Simulation summary

Task: estimate the GLLB-SC result for GaN (Cmc21).
Answer: computed energy gap 3.16 eV
As measured, GaN (hexagonal) has a band gap of 3.4 eV (298 K, direct, approximate).